Calculated properties

* ordered LiSr₀.₅Ca₀.₅Sb in No. 164: HSE calculated smallest direct gap 1.678 eV
* LaInS₂ in No. 166: GGA-PBEsol calculated smallest direct gap 1.771 eV